First-principles data

## a-SiO<sub>2</sub> slab with 4.1 surface OH per nm², reaction Ru(tmm)(CO)3 → Ru(tmm)(CO)2* + CO (Ru(tmm)(CO)3 = tricarbonyl(trimethylenemethane)ruthenium) at a full inhibitor layer of phenylphosphonic acid (bound by PhPO3H2 + OH* → PC6H6O3* + H2O; 3.4 per nm²), 1.45 nm² cell, gas at 10 Pa
transition-state theory on optB88-vdW//r²SCAN+rVV10 results
remark: not checked against measurements; from a constrained structure, not a true saddle; one patch of a glass that a learned potential made; the final products' energy is unknown; the slab has a lower form; with estimated vibrations
log10 of the net turnover frequency in s⁻¹ at 150 °C, neglecting competing reactions: -69.2
log10 of the net turnover frequency in s⁻¹ at 250 °C, neglecting competing reactions: -56.3
log10 of the net turnover frequency in s⁻¹ at 350 °C, neglecting competing reactions: -47.5

## clean W(110), reaction WCl5 → WCl4* + Cl* at a full inhibitor layer of aniline (bound by aniline → C6H6N* + ½ H2; 2.7 per nm²), 1.48 nm² cell, gas at 10 Pa
transition-state theory on r²SCAN+rVV10 results
remark: not checked against measurements; may include the layer's own decomposition; other bonds change too; the adsorbed precursor is ionized, so this holds only at about one per cell; the product can fall back, so it assumes a further step that takes 1 s; with estimated vibrations
log10 of the net turnover frequency in s⁻¹ at 250 °C, neglecting competing reactions: 4.1
log10 of the net turnover frequency in s⁻¹ at 400 °C, neglecting competing reactions: 4.0

## bare Ru(0001), reaction NiCp2 → C10H9Ni* + H* (by C-H scission; NiCp2 = bis(cyclopentadienyl)nickel) at a full inhibitor layer of (dimethylamino)trimethylsilane (bound by SiMe3(NMe2) → SiC5H14N* + ½ H2; 1.9 per nm²), less one molecule per cell,, 1.57 nm² cell, gas at 10 Pa
transition-state theory on rev-vdW-DF2//r²SCAN+rVV10 results
remark: not checked against measurements; a higher saddle may lie on the way; with estimated vibrations
log10 of the net turnover frequency in s⁻¹ at 150 °C, neglecting competing reactions: -1.0
log10 of the net turnover frequency in s⁻¹ at 250 °C, neglecting competing reactions: 1.7
log10 of the net turnover frequency in s⁻¹ at 350 °C, neglecting competing reactions: 3.5

## amorphous HfO2 with 6.7 OH per nm², reaction CoCp(CO)2 → Co(CO)2* + C5H5* (CoCp(CO)2 = dicarbonyl(cyclopentadienyl)cobalt), 1.19 nm² cell, gas at 10 Pa
transition-state theory on ωB97M-V//r²SCAN+rVV10 results
remark: r2SCAN+rVV10 missed its lab check on sticking probabilities; a lower path may exist; one patch of a glass that a learned potential made; the product can fall back, so it assumes a further step that takes 1 s; the saddle may be that of another motion; with estimated vibrations
log10 of the net turnover frequency in s⁻¹ at 150 °C, neglecting competing reactions: -18.9
log10 of the net turnover frequency in s⁻¹ at 250 °C, neglecting competing reactions: -17.9
log10 of the net turnover frequency in s⁻¹ at 350 °C, neglecting competing reactions: -17.3
log10 of the net turnover frequency in s⁻¹ at 450 °C, neglecting competing reactions: -16.8

## bare Mo(110), reaction C5H13O2Si* → C3H7* + C2H6O2Si* at a full inhibitor layer of trimethoxy(propyl)silane (bound by Si(nPr)(OMe)3 → SiC5H13O2* + CH2O* + ½ H2; 2.0 per nm²), 1.54 nm² cell
transition-state theory on r²SCAN+rVV10 results
remark: this method missed its lab check on layers' densities and losses; a higher saddle may lie on the way; other bonds change too; the product can fall back, so it assumes a further step that takes 1 s; the products may lie far above their lowest places; with estimated vibrations
log10 of the net turnover frequency in s⁻¹ at 150 °C, neglecting competing reactions: -2.6
log10 of the net turnover frequency in s⁻¹ at 250 °C, neglecting competing reactions: -2.1

## clean Cu(111), reaction Ru(dmpd)2 → Ru(dmpd)* + dmpd* (Ru(dmpd)2 = bis(2,4-dimethylpentadienyl)ruthenium) at a full inhibitor layer of butanethiol (bound by BuSH → C4H9S* + ½ H2; 6.1 per nm²), 1.48 nm² cell, gas at 10 Pa
transition-state theory on r²SCAN+rVV10 results
remark: not checked against measurements; a surface atom is drawn up, over an unknown barrier; from a constrained structure, not a true saddle; the final products' energy is unknown; with estimated vibrations
log10 of the net turnover frequency in s⁻¹ at 150 °C, neglecting competing reactions: -49.1
log10 of the net turnover frequency in s⁻¹ at 250 °C, neglecting competing reactions: -39.8
log10 of the net turnover frequency in s⁻¹ at 350 °C, neglecting competing reactions: -33.5

## AlN(0001), with NH2 on three in four of the top Al atoms and NH3 on the rest, carrying the product of N-H* + Ru(cymene)(chd) → N-Ru(cymene)(chd·H)*, reaction Ru(cymene)(chd·H)* + H2 → Ru(chd·H)(H2)* + cymene (with the co-reactant's H-H bond parted), 1.00 nm² cell, gas at 10 Pa
transition-state theory on HSE06-D3(BJ)//r²SCAN+rVV10 results
remark: not checked against measurements; a lower path may exist; crowded by its periodic images; the ligand could probably leave far faster unaided; the polar slab has an unscreened field; the precursor's own reaction is doubtful; the reference surface relaxed to a lower form
log10 of the net turnover frequency in s⁻¹ at 150 °C, neglecting competing reactions: 5.0
log10 of the net turnover frequency in s⁻¹ at 250 °C, neglecting competing reactions: 4.9
log10 of the net turnover frequency in s⁻¹ at 350 °C, neglecting competing reactions: 4.9
log10 of the net turnover frequency in s⁻¹ at 450 °C, neglecting competing reactions: 4.9

## Si<sub>0.5</sub>Ge<sub>0.5</sub>(100) surface with each dimer's Si bearing OH and its Ge bearing H, on alternate sides of the dimer row, reaction Ge-H* + Ru(tmm)(CO)3 → Ge-Ru(CO)3(tmm·H)* (Ru(tmm)(CO)3 = tricarbonyl(trimethylenemethane)ruthenium), 1.22 nm² cell, gas at 10 Pa
transition-state theory on HSE06-D3(BJ)//r²SCAN+rVV10 results
remark: r2SCAN+rVV10 missed its lab check on sticking probabilities; one random arrangement of the alloy
log10 of the net turnover frequency in s⁻¹ at 150 °C, neglecting competing reactions: -12.8
log10 of the net turnover frequency in s⁻¹ at 250 °C, neglecting competing reactions: -10.6
log10 of the net turnover frequency in s⁻¹ at 350 °C, neglecting competing reactions: -9.0
log10 of the net turnover frequency in s⁻¹ at 450 °C, neglecting competing reactions: -8.0

## bare TiN(100), reaction [C11H19O2]* + Ru(tmm)(CO)3 → [C11H19O2]Ru(tmm)(CO)2* + CO (Ru(tmm)(CO)3 = tricarbonyl(trimethylenemethane)ruthenium) at a full inhibitor layer of 2,2,6,6-tetramethyl-3,5-heptanedione (enol) (bound by Hthd → C11H19O2* + ½ H2; 1.7 per nm²), less one molecule per cell,, 1.78 nm² cell, gas at 10 Pa
transition-state theory on r²SCAN+rVV10 results
remark: not checked against measurements; a lower path may exist; a structure isn't fully relaxed; from a constrained structure, not a true saddle; its electronic state is in doubt; the final products' energy is unknown; with estimated vibrations
log10 of the net turnover frequency in s⁻¹ at 150 °C, neglecting competing reactions: -34.3
log10 of the net turnover frequency in s⁻¹ at 250 °C, neglecting competing reactions: -26.3
log10 of the net turnover frequency in s⁻¹ at 350 °C, neglecting competing reactions: -22.4

## a-Si<sub>3</sub>N<sub>4</sub> surface bearing 4.3 NH<sub>2</sub> groups and 4.3 NH groups per nm², reaction N-H* + Hf(NMe2)4 → N-Hf(NMe2)3* + HNMe2 (Hf(NMe2)4 = tetrakis(dimethylamido)hafnium) at a full inhibitor layer of pinacolborane (bound by HBpin + H* → BC6H12O2* + H2; 1.7 per nm²), less one molecule per cell,, 1.16 nm² cell, gas at 10 Pa
transition-state theory on rev-vdW-DF2//r²SCAN+rVV10 results
remark: not checked against measurements; crowded by its periodic images; its edge-sharing tetrahedra may be unusually reactive; one patch of a glass that a learned potential made; the slab has a lower form; with estimated vibrations
log10 of the net turnover frequency in s⁻¹ at 150 °C, neglecting competing reactions: 1.2
log10 of the net turnover frequency in s⁻¹ at 250 °C, neglecting competing reactions: -0.5
log10 of the net turnover frequency in s⁻¹ at 350 °C, neglecting competing reactions: -1.7

## bare Ir(111), reaction HfCl4 → HfCl3* + Cl* at a full inhibitor layer of aniline (bound by aniline → aniline*; 1.3 per nm²), less one molecule per cell,, 1.59 nm² cell, gas at 10 Pa
transition-state theory on r²SCAN+rVV10 results
remark: not checked against measurements; the product can fall back, so it assumes a further step that takes 1 s; with estimated vibrations
log10 of the net turnover frequency in s⁻¹ at 150 °C, neglecting competing reactions: -3.1
log10 of the net turnover frequency in s⁻¹ at 250 °C, neglecting competing reactions: -2.4
log10 of the net turnover frequency in s⁻¹ at 350 °C, neglecting competing reactions: -1.8

## wurtzite CoO(0001) with 5.7 bridging OH per nm² (a model of native cobalt oxide), reaction O-H* + MoO2Cl2 → O-MoO2Cl* + HCl at a full inhibitor layer of 3-hexyne (bound by hexyne + H* → C6H11*; 2.8 per nm²), less one molecule per cell,, 1.40 nm² cell, gas at 10 Pa
transition-state theory on optB88-vdW//r²SCAN+rVV10 results
remark: not checked against measurements; other bonds change too; this method nearly closes the oxide's gap; with estimated vibrations
log10 of the net turnover frequency in s⁻¹ at 250 °C, neglecting competing reactions: 4.2
log10 of the net turnover frequency in s⁻¹ at 400 °C, neglecting competing reactions: 4.2
log10 of the net turnover frequency in s⁻¹ at 550 °C, neglecting competing reactions: 4.1

## Si(100)-(2×1), with one H on each dimer atom, carrying the product of Ru(dmbd)(CO)3 → Ru(dmbd)(CO)2* + CO, reaction Ru(dmbd)(CO)2* + H2 → RuH(CO)2(dmbd·H)* (and then RuC8H12O2 leaves to the gas), 1.18 nm² cell, gas at 10 Pa
transition-state theory on optB88-vdW//r²SCAN+rVV10 results
remark: not checked against measurements; an approximate top, which may be no true saddle; an upper limit
log10 of the net turnover frequency in s⁻¹ at 150 °C, neglecting competing reactions: -7.9
log10 of the net turnover frequency in s⁻¹ at 250 °C, neglecting competing reactions: -5.5
log10 of the net turnover frequency in s⁻¹ at 350 °C, neglecting competing reactions: -3.8
log10 of the net turnover frequency in s⁻¹ at 450 °C, neglecting competing reactions: -2.5

## amorphous Al2O3 with 7.2 OH per nm², reaction O-[C8H11O2Si]* + MoCl5 → O-MoCl4* + [C8H11O2Si]Cl at a full inhibitor layer of trimethoxy(phenyl)silane (bound by SiPh(OMe)3 + H* → SiC8H11O2* + CH4O; 1.8 per nm²), 1.11 nm² cell, gas at 10 Pa
transition-state theory on r²SCAN+rVV10 results
remark: not checked against measurements; a product has no bond to the surface, and might desorb; an unconfirmed saddle; one patch of a glass that a learned potential made; other bonds change too; the separated products may be too high; the slab has a lower form; with estimated vibrations
log10 of the net turnover frequency in s⁻¹ at 250 °C, neglecting competing reactions: -1.3
log10 of the net turnover frequency in s⁻¹ at 400 °C, neglecting competing reactions: -1.2
log10 of the net turnover frequency in s⁻¹ at 550 °C, neglecting competing reactions: -1.2

## pristine cubic TaN(100), distorted, reaction Hf(OiPr)4 → Hf(OiPr)3* + OiPr* (Hf(OiPr)4 = tetraisopropoxohafnium), 1.54 nm² cell, gas at 10 Pa
transition-state theory on rev-vdW-DF2//r²SCAN+rVV10 results
remark: this method missed its lab check on sticking probabilities; a structure isn't fully relaxed; its electronic state is in doubt; the ideal slab's distortion is peculiar to this cell; the product can fall back, so it assumes a further step that takes 1 s; with estimated vibrations
log10 of the net turnover frequency in s⁻¹ at 150 °C, neglecting competing reactions: -10.0
log10 of the net turnover frequency in s⁻¹ at 250 °C, neglecting competing reactions: -8.2
log10 of the net turnover frequency in s⁻¹ at 350 °C, neglecting competing reactions: -7.0
log10 of the net turnover frequency in s⁻¹ at 450 °C, neglecting competing reactions: -6.1